compound  symmetry  system  method  remark  result
ZrO2  P42/nmc, #137  tetragonal structure, in shear on (010) along [100], other stresses relaxed  r2SCAN meta-GGA  past the first instability in r2SCAN  ΔV/V0 at shear strain γ = 22.8% 8.3 %; ΔV/V0 at shear strain γ = 24.5% 11.8 %
reaction Ru(Cp)* → Ru(cyclo[CCHCHCHCH])* + H* on Ru(10-11)  -  -  harmonic transition-state theory on optB88-vdW//rev-vdW-DF2  the same calculation in rev-vdW-DF2 missed its lab check on barriers  log10 of the forward rate constant in s⁻¹ at 200 °C 3.1; log10 of the forward rate constant in s⁻¹ at 300 °C 4.7; log10 of the forward rate constant in s⁻¹ at 400 °C 5.9; log10 of the reverse reaction rate per site in s⁻¹ at unit coverages and 300 °C 4.4
In-Ga-Zn oxide (amorphous, 4:1:1 metal atomic ratio)  -  In atom (bonded to 5 O; 3.57 Å from the defect) at an O vacancy holding one H (charge -1; as H on metal; the missing O was bonded to 2 In and 1 Ga; nearest metals In at 1.7 Å, In at 1.8 Å, In at 2.1 Å, In at 3.0 Å and In at 3.6 Å)  r2SCAN meta-GGA  not checked against measurements; a learned potential made the glass; it may ionize in a larger cell; metals trap two of the electrons, and in HSE06 such forms are almost never as stable as charge +1; without the cell's charged background, about 0.2 eV higher per unit of positive charge; with the core hole its sign may differ  initial-state contribution to the In 1s binding energy shift from the average over In atoms in the defect-free film 0.41 eV; initial-state In 1s core-level shift (CLS) from the same atom's binding energy in the pristine structure -0.25 eV
Co  P63/mmc, #194  cleavage through a sheet of Fe on Co sites in the (0001) plane, Fe areal density 4.78 nm⁻², i.e. 1 per 4 in-plane primitive cells, uncharged cell, interlayer spacing 1.98 Å at the cut  DFT (PBEsol)  not checked against measurements  ideal work of separation to form two relaxed surfaces 5.03 J m⁻²
low-density amorphous structure of InGaZnO4 at 5.24 grams per cubic centimetre  -  O atom (bonded to 1 In and 3 Zn at 1.92 to 2.17 Å), defect-free quenched configuration #5  r2SCAN with semicore states  such values missed their lab check; a learned potential made the glass  ¹⁷O quadrupole coupling constant (C_Q) -2.19 MHz
α-quartz SiO2  P3221, #154  complex formed by a boron-on-silicon substitution and a magnesium-on-silicon substitution, q = -2, S = 1/2, approximately C1 symmetry  r2SCAN on HSE06 geometries  -  combined contribution of all boron atoms to the net spin magnetisation -0.01 electrons; combined contribution of all magnesium atoms to the net spin magnetisation 0.00 electrons; combined contribution of all oxygen atoms to the net spin magnetisation 1.02 electrons; combined contribution of all silicon atoms to the net spin magnetisation 0.00 electrons
Be-alloyed rock-salt MgO containing 5 Be in place of Mg per 16 formula units  -  one special quasirandom structure, stress-free, space group P1, pseudo-cubic axes ordered a ≤ b ≤ c  PBEsol on r2SCAN+rVV10 geometries  not checked against measurements  mean Z*aa(O) -1.93 e; mean Born charge of oxygen in the b direction -1.93 e; avg. O Born effective charge (BEC, cc component) -1.93 e
non-crystalline In-Ga oxide of metal composition In:Ga = 3:1  -  20 O atoms (those within 4 Å of the defect) at an O vacancy holding one H (charge -1; as H on metal; the missing O was bonded to 3 In and 1 Ga; nearest metals Ga at 1.3 Å, In at 1.7 Å, In at 2.6 Å, In at 2.6 Å and In at 3.7 Å)  r2SCAN meta-GGA  not checked against measurements; a learned potential made the glass; metals trap two of the electrons, and in HSE06 such forms are almost never as stable as charge +1; without the cell's charged background, about 0.2 eV higher per unit of positive charge  site-averaged initial-state O 1s CLBE shift relative to the same sites without the defect -0.05 eV